DFT results

At the PET-MAD, anharmonic (SCPH), on a structure that the potential relaxed and DFT didn't level, ordered Rb$_{0.75}$Li$_{0.25}$Br [R$\bar{3}$c] (temperature: 300) shows an anharmonicity σ, without zero-point motion, at 300 K by SCPH in a learned potential of 0.38.
At the PET-OMat, anharmonic (SCPH), on a structure that the potential relaxed and DFT didn't level, FeO (iron(II) oxide) [Fm$\bar{3}$m] (temperature: 300) shows an anharmonicity σ, without zero-point motion, at 300 K by SCPH in a learned potential of 0.45.